DFT results

[rev-vdW-DF2//r²SCAN+rVV10] amorphous Si3N4 with 4.3 NH2 and 4.3 NH per nm², reaction N-H* + Al(iBu)3 → N-Al(iBu)2* + isobutane (Al(iBu)3 = triisobutylaluminium), 2.33 nm² cell (remark: not checked against measurements; its edge-sharing tetrahedra may be unusually reactive; one patch of a glass that a learned potential made; the slab has a lower form): energy of the adsorbed products relative to the separated reactants = -2.68 eV, energy of the separated products relative to the separated reactants = -2.29 eV, ΔE_r for non-interacting reactants going to non-interacting products, with the surface annealed = -2.40 eV, energy required to desorb the gaseous product = 0.39 eV
[optB88-vdW//r²SCAN+rVV10] (0001)-oriented hexagonal La2O3 with a hydroxyl-terminated surface carrying 10.0 OH sites per nm², reaction MoO2Cl2 → MoO2Cl* + Cl*, in-plane cell area 1.20 nm² (remark: not checked against measurements; other bonds change too; the product is barely a minimum; the slab has a lower form; the surface has many forms, and lower ones may exist): energy of the adsorbed products relative to the separated reactants = -2.87 eV
[HSE06-D3(BJ)//r²SCAN+rVV10] amorphous MoO3 with 4.1 OH per nm² (a model of molybdenum's native oxide), reaction Ru(EtCp)2 → C14H17Ru* + H* (by C-H scission; Ru(EtCp)2 = bis(ethylcyclopentadienyl)ruthenium) at a full inhibitor layer of bis(dimethylamino)dimethylsilane (bound by SiMe2(NMe2)2 + H* → SiC4H12N* + C2H7N; 2.0 per nm²), 1.46 nm² cell (remark: not checked against measurements; one patch of a glass that a learned potential made): energy of the adsorbed products relative to the separated reactants = -0.27 eV
[r²SCAN+rVV10] bare Ru(0001), reaction TiBr4 → TiBr4* (between the inhibitors) at a full inhibitor layer of butanethiol (bound by BuSH → C4H9S* + ½ H2; 5.7 per nm²), less one molecule per cell,, 1.57 nm² cell (remark: not checked against measurements; the inhibitors move aside, over an unknown barrier): energy of the adsorbed products relative to the separated reactants = -1.83 eV
[r²SCAN+rVV10] NH2/H-terminated Si(100)-(2×1) (one of each per dimer, all NH2 on the same side of the dimer row), reaction Si-H* + Ru(tmm)(CO)3 → Si-Ru(CO)3(tmm·H)* (Ru(tmm)(CO)3 = tricarbonyl(trimethylenemethane)ruthenium) at a full inhibitor layer of butanethiol (bound by BuSH + NH2* → C4H9S* + NH3; 3.4 per nm²), less one molecule per cell,, in-plane cell area 1.18 nm² (remark: not checked against measurements): energy of the adsorbed products relative to the separated reactants = -0.10 eV
[RPBE//r²SCAN+rVV10] bare cubic TaN(100), distorted, reaction Ru(EtCp)(dmpd) → Ru(EtCp)* + dmpd* (Ru(EtCp)(dmpd) = (2,4-dimethylpentadienyl)(ethylcyclopentadienyl)ruthenium), 1.54 nm² cell (remark: not checked against measurements; its electronic state is in doubt; the ideal slab's distortion is peculiar to this cell): energy of the adsorbed products relative to the separated reactants = -0.28 eV
[r²SCAN+rVV10] bare copper(111), reaction C12H28NSi* + H2 → SiMe2(nOct)(NMe2) + H* at a full inhibitor layer of (dimethylamino)dimethyl(octyl)silane (bound by SiMe2(nOct)(NMe2) → SiC12H28N* + ½ H2; 1.3 per nm²), in-plane cell area 1.48 nm² (remark: this method missed its lab check on layers' densities and losses): energy of the adsorbed products relative to the separated reactants = -0.88 eV, energy of the separated products relative to the separated reactants = 0.71 eV, energy required to desorb the gaseous product = 1.59 eV
[r²SCAN+rVV10] bare tungsten(110), reaction [C6H5N]H* + SiH3(NiPr2) → [C6H5N]SiH3* + HNiPr2 (SiH3(NiPr2) = (diisopropylamino)silane) at a full inhibitor layer of aniline (bound by aniline → C6H6N* + ½ H2; 2.7 per nm²), in-plane cell area 1.48 nm² (remark: not checked against measurements; other bonds change too): energy of the adsorbed products relative to the separated reactants = -2.01 eV, energy of the separated products relative to the separated reactants = -1.61 eV
[optB88-vdW//r²SCAN+rVV10] amorphous HfO2 with 6.7 OH per nm², reaction O-H* + ZrCp(NMe2)3 → O-Zr(C5H5)(NMe2)2* + HNMe2 (ZrCp(NMe2)3 = (cyclopentadienyl)tris(dimethylamido)zirconium) at a full inhibitor layer of (dimethylamino)trimethylsilane (bound by SiMe3(NMe2) + H* → SiC3H9* + C2H7N; 2.5 per nm²), less one molecule per cell,, 1.19 nm² cell (remark: not checked against measurements; one patch of a glass that a learned potential made): energy of the adsorbed products relative to the separated reactants = -1.32 eV
[rev-vdW-DF2//r²SCAN+rVV10] methylated amorphous SiO2 (a model of SiOCH), with 2.8 Si-CH3 and 1.4 OH per nm², reaction CCTBA → Co2(CO)5(C6H10)* + CO (CCTBA = dicobalt hexacarbonyl tert-butylacetylene), 1.45 nm² cell (remark: not checked against measurements; one patch of a glass that a learned potential made; the slab may have a lower form): energy of the separated products relative to the separated reactants = 0.95 eV
[r²SCAN+rVV10] bare TiN(100), reaction MoO2Cl2 → MoO2Cl* + Cl* at a full inhibitor layer of 1,2-ethanedithiol (bound by ethanedithiol → C2H5S2* + ½ H2; 3.4 per nm²), 1.78 nm² cell (remark: not checked against measurements; the inhibitors move aside, over an unknown barrier; the reference layer relaxed to a lower form): energy of the adsorbed products relative to the separated reactants = -1.58 eV
[optB88-vdW//r²SCAN+rVV10] bare molybdenum(110), reaction Ta(NtBu)(NMe2)3 → C10H26N4Ta* + H* (by C-H scission; Ta(NtBu)(NMe2)3 = (tert-butylimido)tris(dimethylamido)tantalum) at a full inhibitor layer of aniline (bound by aniline → C6H6N* + ½ H2; 2.6 per nm²), in-plane cell area 1.54 nm² (remark: not checked against measurements; other bonds change too): energy of the adsorbed products relative to the separated reactants = -0.97 eV
[HSE06-D3(BJ)//r²SCAN+rVV10] W native oxide, modeled as a-WO3 with 4.1 OH/nm², reaction O-[C6H11]* + MoO2Cl2 → O-MoOCl2(O[C6H11])* at a full inhibitor layer of 3-hexyne (bound by hexyne + H* → C6H11*; 2.7 per nm²), in-plane cell area 1.46 nm² (remark: not checked against measurements; a surface atom is drawn up, over an unknown barrier; one patch of a glass that a learned potential made): energy of the adsorbed products relative to the separated reactants = 0.38 eV
[RPBE//r²SCAN+rVV10] uncovered WC(0001) terminated by W, reaction Hf(NEtMe)4 → C12H31HfN4* + H* (by C-H scission; Hf(NEtMe)4 = tetrakis(ethylmethylamido)hafnium), in-plane cell area 0.88 nm² (remark: not checked against measurements): E(adsorbed products) − E(separated reactants), with the surface annealed = -0.05 eV
[HSE06-D3(BJ)//r²SCAN+rVV10] (0001) surface of wurtzite CoO bearing 5.7 bridging OH groups per square nanometre, representing cobalt native oxide, reaction Ru(PhEt)(Et-chd) → C16H21Ru* + H* (by C-H scission, and then H2O leaves to the gas, taking the surface's OH with it; Ru(PhEt)(Et-chd) = (1-ethyl-1,4-cyclohexadiene)(ethylbenzene)ruthenium), in-plane cell area 1.40 nm² (remark: not checked against measurements): energy of the adsorbed products relative to the separated reactants = -0.34 eV, energy of the separated products relative to the separated reactants = 0.87 eV, energy required to desorb the gaseous product = 1.21 eV
[rev-vdW-DF2//r²SCAN+rVV10] clean CoSi2(111) terminated by a Si-Co-Si trilayer, reaction [C6H6N]* + MoCl5 → Cl* + [C6H6N]MoCl4 at a full inhibitor layer of aniline (bound by aniline → C6H6N* + H*; 3.6 per nm²), in-plane cell area 1.10 nm² (remark: not checked against measurements): energy of the adsorbed products relative to the separated reactants = 0.71 eV, energy of the separated products relative to the separated reactants = 0.03 eV
[RPBE//r²SCAN+rVV10] clean NiAl(110) surface, reaction C4H9S* → C4H9* + S* at a full inhibitor layer of butanethiol (bound by BuSH → C4H9S* + ½ H2; 6.5 per nm²), in-plane cell area 0.92 nm² (remark: r2SCAN+rVV10 missed its lab check on layers' densities and losses; the products may lie far above their lowest places): reaction energy ΔE, products in the adsorbed state = 0.82 eV